Calculated properties

| formula | case | method | remark | impurity-induced excess boundary resistance (resistance × area) [fΩ m²] | resistance-area product [fΩ m²] | average reflection probability R [%] | ballistic Landauer conductance per unit area [×10¹⁵ S/m²] |
|---|---|---|---|---|---|---|---|
| Ru at the Σ13 (431)[-111] symmetric tilt grain boundary in bcc Mo | substituting for Mo, 3.95 solute atoms per nm² | r²SCAN + Landauer transport | this method missed its lab check on pure metals' clean boundaries; may not be converged | 0.027 | 0.838 | 49.8 | 0.5940 |
| Mg at the Σ5 (310)[001] symmetric tilt grain boundary in fcc Cu | substituting for Cu, 2.47 solute atoms per nm² | PBEsol + Landauer transport | the same calculation in r2SCAN missed its lab check on pure metals' clean boundaries; may not be converged | -0.001 | 0.150 | 14.7 | 0.9786 |
| P-decorated (11-21)[1-100] symmetric tilt grain boundary in hcp Ru | substituting for Ru, 1.19 solute atoms per nm² | r²SCAN + Landauer transport | this method missed its lab check on pure metals' clean boundaries; may not be converged | 0.107 | 0.503 | 44.1 | 0.8757 |